Computed values

Ba+Nb co-substituted ZrO2 with the tetragonal P42/nmc structure (cation-site fractions: 6.25% Ba, 12.5% Nb), stress-free, Zr26Nb4Ba2O64 SQS supercell, one configuration by HSE06 on r²SCAN+rVV10 geometries (remark: not checked against measurements; the tetragonal cell is distorted, and is tetragonal only on average) => highest filled level relative to the polar Pca21 phase's (aligned at the anions) -0.30 eV, lowest empty level relative to the polar Pca21 phase's (aligned at the anions) 0.14 eV
monoclinic (P21/c) Hf0.75Zr0.25O2 with Sr on 6.25% of the cation sites and compensating vacancies on 3.12% of the O sites, stress-free, one quasi-random Hf23Zr7Sr2O62 cell by HSE06 on r²SCAN+rVV10 geometries (remark: not checked against measurements) => highest filled level relative to the polar Pca21 phase's (aligned at the anions) 0.02 eV, lowest empty level relative to the polar Pca21 phase's (aligned at the anions) 0.20 eV